PdAuZnIn (#216) by r²SCAN → energy of formation -0.35 eV per atom
Sn<sub>3</sub>Bi<sub>2</sub> (#71) by r2SCAN+rVV10 → energy of formation 0.14 eV per atom
Sr3In4Al2 (C2/m) by r²SCAN → energy of formation -0.47 eV per atom
Ca3EuN2I2 (Pm) by r²SCAN → energy of formation -1.37 eV per atom
CsTl<sub>2</sub>Sn<sub>2</sub>Cl<sub>7</sub> (#44) by r2SCAN+rVV10 → energy of formation -1.38 eV per atom
K2NbH6 (P-62m) by r²SCAN → energy of formation -0.23 eV per atom
Fr<sub>2</sub>NiH<sub>4</sub> (#136) by r²SCAN → energy of formation -0.21 eV per atom
Ti4IrAu (P4/mmm) by r²SCAN → energy of formation -0.57 eV per atom